Simulation summary

Ca3W2P6 in I4/mmm by DFT-r2SCAN → calculated band gap 0.00 eV